First-principles data

Q: What does r2SCAN+rVV10 give for tetragonal SrPd2Ge2 (#139)?
A: The shear modulus of elasticity is 36 GPa and the elastic modulus is 96 GPa.